| formula | space group | functional | result |
|---|---|---|---|
| ScTaFeRu | F-43m | r2SCAN meta-GGA | volume 15 Å³/atom |
| KMgH2F | P4/mmm | r2SCAN meta-GGA | mean Bader basin volume (K) 18.1 Å³; mean Bader basin volume (Mg) 5.4 Å³; mean Bader basin volume (H) 12.5 Å³; mean Bader basin volume (F) 14.8 Å³ |
| Y5Co2Bi | I4/mcm | r2SCAN meta-GGA | electrons per atom (filled shells, Y 4d) 2.1; band centre from the Fermi level (filled shells, Y 4d) -1.61 eV; electrons per atom (filled shells, Co 3d) 7.8; band centre from the Fermi level (filled shells, Co 3d) -1.76 eV; electrons per atom (filled shells, Bi 6s) 1.6; band centre from the Fermi level (filled shells, Bi 6s) -11.35 eV |
| Ni2PdNpO8 (nickel palladium neptunium oxide) | Cmmm | r²SCAN+U | nearest neighbours (Pd–O) 1.95 Å; nearest neighbours (Ni–O) 1.96 Å; nearest neighbours (Np–O) 2.01 Å |
| Ac2PaPuN6 (actinium protactinium plutonium nitride) | P21/c | r2SCAN meta-GGA | electrons per atom (filled shells, N 2p) 3.7; band centre from the valence band top (filled shells, N 2p) -2.16 eV |
| Ba-Mg-Ag compound Ba3Mg3Ag8 | Immm | r2SCAN meta-GGA | permittivity at 633 nm (ε1) -12; permittivity at 633 nm (ε2) 12 |
| MgZn4Ga4 | I4/mmm | r2SCAN meta-GGA | colour CIELAB (L*) 93; colour CIELAB (a*) -1; colour CIELAB (b*) -2; colour CIELAB (C*) 2 |
| KTh2(PO4)3 | C2/c | r²SCAN + spin-orbit coupling | valence spin splitting 0.00 meV; valence spin splitting coefficient α 0.00 eV Å; conduction spin splitting 0.00 meV; conduction spin splitting coefficient α 0.00 eV Å |
| Li2VF5·H2O | P-1 | HSE06 hybrid DFT | calculated band gap 3.7 eV |
| TlFeO3 (thallium iron oxide) | Pnma | r²SCAN+U | calculated least direct gap 1.07 eV; calculated band gap with spin-orbit coupling 0.74 eV |
| C20H23N3O6S2 | P1 | r²SCAN+rVV10 | energy above hull 264 meV/atom; cohesive energy 4.75 eV/atom; density 1.51 g/cm³ |
| CsYBeSe3 (cesium yttrium beryllium selenide) | Cmcm | HSE06 hybrid DFT | calculated band gap 2.9 eV |